DFT results

PBEsol run on ordered Mg0.25Zn0.5Cd0.25O (space group Pmmm) (remark: doubtful: the cell and its end members may not have kept one structure) finished: energy of mixing from MgCd3O4 and MgZn3O4 in the Pmmm structure = 34.34 meV/atom
SevenNet-0 (machine-learned potential) run on ordered Mg0.25Zn0.25Cd0.5O (space group Pmmm) (remark: doubtful: the cell and its end members may not have kept one structure) finished: energy of mixing from MgCd3O4 and MgZn3O4 in the Pmmm structure = 74.92 meV/atom